[LDA] Cd2 Cl1 I5 Mn1 in Cm, no. 8, uniaxial ε_[100] = +3%, ε⊥ = 0: magnetization M = 0.6 μB/atom
[optB88-vdW] CaTaN2 in R-3m: calculated band gap = 0.0 eV
[GGA-PBEsol] ordered Mo0.75W0.25Ge2 in Immm, no. 71: mean atomic volume = 15 Å³/atom
[PBEsol+SOC] TaCrSiC3 in P3m1: near-Fermi-level density of states (DOS, window half-width ≈ 0.2 eV) = 0.471 states/eV per atom, largest single-site spin moment (m_max) = 1.784 Bohr magnetons, max. abs. orbital moment on a single atom = 0.022 Bohr magnetons